Simulation summary

magnesium vanadium oxide (Mg2VO3) (space group Immm, No. 71) by DFT-PBEsol => largest single-site spin moment (m_max) 2.059 μ_B
elpasolite FeNaK2F6 by DFT (r2SCAN) => largest single-site spin moment (m_max) 4.262 μ_B
magnesium lanthanum iridium oxide (MgLa2IrO6), (010)-oriented film, ca. 8 Å thick by DFT-PBEsol => largest single-site spin moment (m_max) 0.465 μ_B
MnBiO4 (space group I41/amd), (110) surface, 5.1 Å film by HISS => largest single-site spin moment (m_max) 1.649 μ_B
CrSbSe (space group P2_13, No. 198) by TASK => largest single-site spin moment (m_max) 3.515 μ_B
elpasolite TbNaCs2Cl6 by DFT-PBEsol => largest single-site spin moment (m_max) 5.856 μ_B
copper molybdenum oxide (Cu6MoO8) (space group Pm-3, No. 200) by HISS => largest single-site spin moment (m_max) 1.448 μ_B
MoI3 (molybdenum triiodide) (space group Pmmn, No. 59), Te_I defect (site 2 of 4), 1 of 24 replaced by r2SCAN+rVV10 (remark: doubtful: the cell may not be fully relaxed) => largest single-site spin moment (m_max) 2.267 μ_B